First-principles data

DFT-HSE06 run on ferroelectric LiTaO3 [R3c] finished: calculated direct gap E_g^dir = 5.46 eV [observed: smallest direct gap 4.9 eV (298 K)]
DFT-HSE06 run on Hg3B2H8Te2 [I2_13] finished: calculated direct gap E_g^dir = 3.27 eV
DFT-r2SCAN run on Pd2ZnSiO5 [I-42d] finished: calculated direct gap E_g^dir = 0.30 eV
DFT-HSE06 run on B12OS [R3m] finished: calculated direct gap E_g^dir = 3.42 eV
DFT-HSE06 run on Zr2GaCa2N5 [P3m1] finished: calculated direct gap E_g^dir = 2.43 eV, calculated band gap with SOC = 1.73 eV
r2SCAN+rVV10 run on Cu2TiO6Se [C2/c] finished: calculated direct gap E_g^dir = 1.29 eV
DFT-HSE06 run on Sc2BeSiN4 [P2_1] finished: calculated direct gap E_g^dir = 2.90 eV
r2SCAN+rVV10 run on MoYSe3 [Pnma] finished: calculated direct gap E_g^dir = 0.84 eV